Calculated properties

formula  space group  functional  bulk elastic modulus [GPa]
KNaCa$_2$Br$_6$  R3  DFT-r2SCAN  23